DFT results

chalcopyrite ZnSnP$_2$ in I$\bar{4}$2d, silicon substituting for phosphorus, 1 in 16 by N12 (remark: doubtful) => net magnetic moment of the simulation cell (spin only) 0.167 Bohr magnetons, largest atomic spin magnetic moment 0.027 Bohr magnetons
InVO$_4$ in Cmcm, selenium substituting for vanadium, 1 in 6 by PBEsol => net magnetic moment of the simulation cell (spin only) 1 Bohr magnetons, largest atomic spin magnetic moment 0.208 Bohr magnetons
ordered Mg$_{0.5}$Hg$_{0.5}$S in R$\bar{3}$m, antimony substituting for sulfur, 1 in 14 by AK13 => net magnetic moment of the simulation cell (spin only) 0.996 Bohr magnetons, largest atomic spin magnetic moment 0.337 Bohr magnetons
BaPdI$_4$O$_{12}$ in P1, fluorine substituting for oxygen (site 4 of 12), 8.33% F by r2SCAN => net magnetic moment of the simulation cell (spin only) 1 Bohr magnetons
MgCd$_5$Te$_6$ in P$\bar{4}$m2, arsenic substituting for tellurium (site 1 of 3), 1 in 12 by DD-r2SCANH (remark: doubtful) => net magnetic moment of the simulation cell (spin only) 0.000 Bohr magnetons, largest atomic spin magnetic moment 0.000 Bohr magnetons
ZrCl$_2$I$_2$ in P2/c, neutral chlorine vacancy, 30-atom cell by rVV10 => net magnetic moment of the simulation cell (spin only) 1 Bohr magnetons, largest atomic spin magnetic moment 0.346 Bohr magnetons
AgAlSSe in I2$_1$2$_1$2$_1$, phosphorus substituting for selenium, 1 in 8 by PBEsol => net magnetic moment of the simulation cell (spin only) 1 Bohr magnetons, largest atomic spin magnetic moment 0.228 Bohr magnetons
La$_2$FeAlO$_6$ in I4/m, neutral lanthanum vacancy, 40-atom cell by PBEsol (remark: not the ground state; doubtful: the moment doesn't fit the electron count, so bands are partly filled on this k-mesh) => net magnetic moment of the simulation cell (spin only) 16.14 Bohr magnetons, largest atomic spin magnetic moment 3.119 Bohr magnetons
HgGeF$_6$ in R$\bar{3}$, sulfur substituting for fluorine, 1 in 24 by PBEsol+D3 => net magnetic moment of the simulation cell (spin only) 1 Bohr magnetons, largest atomic spin magnetic moment 0.480 Bohr magnetons
PdFeCl4 in I-4, Al substituting for Fe, 1 in 4 by PBEsol => net magnetic moment of the simulation cell (spin only) 11 Bohr magnetons, largest atomic spin magnetic moment 3.391 Bohr magnetons
AlNbO$_4$ in I4$_1$md, cadmium substituting for aluminum, 1 in 6 by r2SCAN => net magnetic moment of the simulation cell (spin only) 1 Bohr magnetons, largest atomic spin magnetic moment 0.710 Bohr magnetons
antiferrodistortive SrTiO$_3$, neutral interstitial hydrogen, 40-atom cell by PBEsol+U (remark: doubtful) => net magnetic moment of the simulation cell (spin only) 0.002 Bohr magnetons, largest atomic spin magnetic moment 0.001 Bohr magnetons
Mo2FeCsO8 in No. 147, neutral molybdenum vacancy (V_Mo), 36-atom cell by PBEsol (remark: not the ground state) => net magnetic moment of the simulation cell (spin only) 15 Bohr magnetons, largest atomic spin magnetic moment 3.808 Bohr magnetons
BeCdZn$_2$S$_4$ in Cm, neutral beryllium vacancy (site 2 of 2), 32-atom cell by PBEsol (remark: doubtful: the moment doesn't fit the electron count, so bands are partly filled on this k-mesh) => net magnetic moment of the simulation cell (spin only) 1.489 Bohr magnetons, largest atomic spin magnetic moment 0.244 Bohr magnetons
Zr$_2$VCN$_2$ in P3m1, neutral nitrogen vacancy (next to 6 Zr), 24-atom cell by HSE06 (remark: doubtful) => net magnetic moment of the simulation cell (spin only) 0.527 Bohr magnetons, largest atomic spin magnetic moment 1.947 Bohr magnetons
K3Ag3Sb2 in R-3m, Ge substituting for Sb, 1 in 8 by PBEsol => net magnetic moment of the simulation cell (spin only) 1 Bohr magnetons, largest atomic spin magnetic moment 0.209 Bohr magnetons